FeO4Ta (C2/m) by DFT (r2SCAN) -> net magnetic moment 0.00 μB/atom